DFT results

crystal  symmetry  functional  result
Ti$_3$N$_4$  R$\bar{3}$m, rhombohedral  HSE06  calculated smallest direct gap 0.626 eV; hole mass (harmonic mean over directions) 0.275 m_e
WMoTe$_4$  R3m, rhombohedral  HSE06  calculated smallest direct gap 1.302 eV